DFT results

[rVV10] C₁₂H₉NOS₂ (P2₁/c), P = 2 GPa (remark: doubtful: the cell isn't fully relaxed): average electron effective mass = 3.54 m0